Simulation summary

With a collision-limit estimate on ωB97M(2)//PBE0-D3(BJ), we obtain for the gas-phase reaction NbF5(NH3) → NbF5 + NH3 (remark: not checked against measurements) a log10 of an upper bound on the high-pressure rate constant in s⁻¹ at 200 °C of 4.1, a log10 of an upper bound on the high-pressure rate constant in s⁻¹ at 300 °C of 6.3 and a log10 of an upper bound on the high-pressure rate constant in s⁻¹ at 400 °C of 7.9.
Calculations on the gas-phase reaction MoCl5(NCMe) → MoCl5 + MeCN (NCMe: acetonitrile) with a collision-limit estimate on CCSD(T)//PBE0-D3(BJ) (remark: not checked against measurements) yield a log10 of an upper bound on the high-pressure rate constant in s⁻¹ at 200 °C of 10.6, a log10 of an upper bound on the high-pressure rate constant in s⁻¹ at 300 °C of 11.8 and a log10 of an upper bound on the high-pressure rate constant in s⁻¹ at 400 °C of 12.6.
With a collision-limit estimate on ωB97M-V//PBE0-D3(BJ), we obtain for the gas-phase reaction Ge(Me-amd)2 → Ge(Me-amd) + Me-amd (Me-amd: N,N'-dimethylacetamidinato) (remark: not checked against measurements) a log10 of an upper bound on the high-pressure rate constant in s⁻¹ at 400 °C of -2.7.
Calculations on the gas-phase reaction Pt(CO)3(NMe3) → Pt(CO)2(NMe3) + CO with a collision-limit estimate on ωB97M-V//PBE0-D3(BJ) (remark: not checked against measurements) yield a log10 of an upper bound on the high-pressure rate constant in s⁻¹ at 300 °C of 12.8.